Computed values

formula, theory, grain boundary segregation energy per defect [eV]
molybdenum Σ11(332) boundary hosting sulfur in interstitial void no. 2, "r2SCAN (on a learned potential's structure, grain ang: 16, mesh ang: 45, relaxed ang: 11)", -2.45
S-doped Cu Σ11(113) GB (tight substitutional site), "r2SCAN (on a learned potential's structure, mesh ang: 32)", -0.25